Computed values

## NbNi2 (space group Cmcm), +0.8% biaxial strain in the (001) plane
DFT (r2SCAN) results
lowest ω_opt(Γ) (< 0 if imaginary): 76.46 1/cm

## rhombohedral ordered Cd0.8Hg0.2S0.6Te0.4 (space group R3m, no. 160), shear strain of +6.75% between the [11-20] and [1-100] directions
PET-OMat-S (machine-learned potential) results
lowest ω_opt(Γ) (< 0 if imaginary): 19.41 1/cm

## tetragonal Ru-Cd compound RuCd2 (space group P4/mmm, no. 123), fixed RuIn2 cell
DFT (r2SCAN) results
theoretical energy band gap: 0.00 eV

## trigonal Be6S5O (space group P31m, no. 157)
PBEsol+D3(BJ) results
remark: doubtful: it includes the strain energy of another functional's geometry
excess enthalpy over a mechanical mixture of P63mc BeO and P63mc BeS: 83.45 meV/atom